Calculations on Y3Au4Sn2Si2 (Immm) with r2SCAN meta-GGA yield a heat of formation of -0.76 eV/atom. With r2SCAN meta-GGA, we obtain for TiPtZn₂ (P2₁/m) a real part of the dielectric function at 633 nm of -2.6 and an ε″(633 nm) of 22. Calculations on TlYCrCl₆ (C2) with r²SCAN+U+rVV10 yield a heat of formation of -1.85 eV/atom. With r²SCAN+rVV10, we obtain for C₁₃H₁₀N₂O₂ (P1̄) an energy separation ΔE to the next valence band of 0.00 eV. With r2SCAN meta-GGA, we obtain for Li2RuO3 (C2/c) a heat of formation of -1.72 eV/atom. Calculations on EuZnPH (P6₃mc) with r2SCAN meta-GGA yield an electronic density of states at the Fermi level N(EF) of 0.20 per eV per atom. Calculations on CrFeCoGe (Imm2) with r2SCAN meta-GGA yield a shear modulus of 94.8 GPa, a tensile modulus of 239 GPa, a transverse contraction ratio of 0.26, a ρ of 8.43 g/cc, an inverse volume compressibility of 168 GPa and a Ranganathan–Ostoja-Starzewski anisotropy index of 1.5. With r²SCAN+rVV10, we obtain for the 119Sn Mössbauer spectrum of CsCeSnS₄ (P2₁/m) an isomeric shift of Sn referred to CaSnO₃ or SnO₂ of 1.24 mm/s, a Mössbauer quadrupole splitting of tin of 0.49 mm/s, a Vzz at the Sn nucleus of -5.31 ×10²¹ V/m² and a (Vxx − Vyy)/Vzz at the Sn site of 0.82. Calculations on orthorhombic yttrium tungstate (Pbcn) with HSE06 hybrid DFT yield a calculated direct band gap of 6.23 eV, a calculated Eg (with SOC) of 6.16 eV and a calculated smallest direct gap including spin–orbit coupling (SOC) of 6.22 eV. With r2SCAN meta-GGA, we obtain for HoCu₄Au (F4̄3m) a Bader partial charge averaged over Ho sites of 1.61 e, a Bader partial charge averaged over Cu sites of -0.19 e and a Bader partial charge averaged over Au sites of -0.86 e. With r2SCAN meta-GGA, we obtain for Mg₃TaPt₁₂ (P4/mmm) a CIELAB lightness L* of 85, an a* of -2, a CIELAB b* of 3 and a chroma C* of 4. With r2SCAN meta-GGA, we obtain for Sr₂CuAgAs₂ (P6̄m2) a minimum Ag–As interatomic distance of 2.54 Å, a minimum Cu–As interatomic distance of 2.54 Å and a minimum Sr–Cu interatomic distance of 3.29 Å. With r2SCAN meta-GGA, we obtain for Ca₈IrSn₂ (C2/m) an average interband contribution to Im(ε) in the 800–2500 nm range of 19. Calculations on CmCr2B6 (Immm) with r2SCAN meta-GGA yield an abs. cross section per particle volume (small sphere in water, 400–700 nm) of 15 μm²/μm³ and an abs. cross section per particle volume (small sphere in water, 700–1350 nm) of 5.8 μm²/μm³. With r²SCAN+rVV10 shifted to the HSE06 gap, we obtain for Tl3RuBr7 (P1) a calculated optical absorption onset relative to Eg of 0.22 eV, a direct optical absorption onset E_onset at 10 μm⁻¹ of 1.44 eV, a direct contribution to the absorption coefficient at 589 nm of 18 per μm and an ideal solar cell efficiency for a 0.5 μm thick absorber with direct absorption only of 26.2 %. With r2SCAN meta-GGA, we obtain for HfSnO₄ (I4̄m2) an energy separation ΔE to the next valence band of 0.09 eV. Calculations on AgBiPdS3 (P212121) with HSE06 hybrid DFT yield a calculated direct band gap of 1.53 eV, a calculated Eg (with SOC) of 1.39 eV and a calculated smallest direct gap including spin–orbit coupling (SOC) of 1.39 eV. With r²SCAN+U, we obtain for NaPuSn2Cl8 (P-1) a saturation magnetization of 0.16 T. With r2SCAN meta-GGA, we obtain for EuBO3 (P-1) a C45 of 0.5 GPa, a C46 of -3.4 GPa and a C56 of -8.7 GPa. Calculations on AgHgCdCl₅ (C2/c) with r²SCAN+rVV10 yield a Vzz at the Ag nucleus of 10.5 ×10²¹ V/m², a (Vxx − Vyy)/Vzz at the Ag site of 0.95, a Vzz at the Cd nucleus of -7.43 ×10²¹ V/m² and a (Vxx − Vyy)/Vzz at the Cd site of 0.14. With r²SCAN shifted to the HSE06 gap, we obtain for VCoGe (F4̄3m) a static refractive index n(0) of 4.66, an ε∞ of 21.7, an index of refraction n for 589 nm light of 7.60, a direct optical absorption onset E_onset at 1 μm⁻¹ of 2.13 eV, a calculated optical absorption onset relative to Eg of 0.52 eV and a direct optical absorption onset E_onset at 10 μm⁻¹ of 2.19 eV. Calculations on tellurium (Te) (R3̄) with r²SCAN+rVV10 yield a Bader partial charge averaged over Te sites of 0.00 e. With r2SCAN meta-GGA, we obtain for SrRhCd₂ (Cmcm) a Fermi-level DOS projected onto Sr 4d orbitals (per eV per Sr atom) of 0.46, a Fermi-level DOS projected onto Rh 4d orbitals (per eV per Rh atom) of 0.58 and a Fermi-level DOS projected onto Cd 4d orbitals (per eV per Cd atom) of 0.010. Calculations on Ba2Pd6As3 (P-62m) with r2SCAN meta-GGA yield an electronic density of states at the Fermi level N(EF) of 0.24 per eV per atom. With r2SCAN meta-GGA, we obtain for Rb₃Rh₂H₉ (P6₃/mmc) a me* of 1.20 mₑ. With r2SCAN meta-GGA, we obtain for Ni₂Zn₃Si (Fd3̄m) (remark: metallic, and in good metals electrons carry most of the heat) an electronic thermal conductivity from the Wiedemann–Franz law at 300 K of 54 W/m·K, a Pugh's ratio B/G of 2.16, a speed of sound (longitudinal) of 5.68 km s⁻¹, a shear wave velocity of 3.04 km s⁻¹, an average sound velocity of 3.39 km s⁻¹, a θD of 437 K and a κph,min of 1.2 W/m·K. Calculations on Y₆C₂Te₃Se (C2/m) with r2SCAN meta-GGA yield a C44 of 70.5 GPa, a C55 of 46.3 GPa, a C66 of 48.0 GPa, a C15 of 1.7 GPa, a C25 of -5.4 GPa and a C35 of -1.7 GPa. With r²SCAN shifted to the HSE06 gap, we obtain for CaAlAsO (P63mc) a static refractive index n(0) of 2.42, an ε∞ of 5.83, an index of refraction n for 589 nm light of 2.56, an optical birefringence (λ → ∞) of 0.280, a refractive-index anisotropy at 589 nm of 0.363 and a νd of 13. Calculations on Cs₃ReH₈ (I4̄2m) with r2SCAN meta-GGA yield a convex hull distance ΔE_hull of 0.0 meV/atom, an energy of cohesion of 2.66 eV/atom, a ρ of 4.82 g/cc and an E_form (SOC) of -0.301 eV/atom. Calculations on Ba₃LaY₂Cu₆O₁₄ (Fmm2) with r2SCAN meta-GGA yield a minimum Cu–O interatomic distance of 1.84 Å, a minimum Y–O interatomic distance of 2.28 Å, a minimum La–O interatomic distance of 2.55 Å and a minimum Ba–O interatomic distance of 2.73 Å. Calculations on Ni₇SnSb₂ (I4/mmm) with r2SCAN meta-GGA yield an interband ε2 at 3 eV of 9.4 and an interband ε2 at 5 eV of 7.4. Calculations on YFeNiGe₂ (I4̄m2) with r2SCAN meta-GGA yield an average volume of yttrium atoms by Bader partitioning of 15.4 Å³, an average volume of iron atoms by Bader partitioning of 13.5 Å³, an average volume of nickel atoms by Bader partitioning of 14.3 Å³ and an average volume of germanium atoms by Bader partitioning of 19.2 Å³.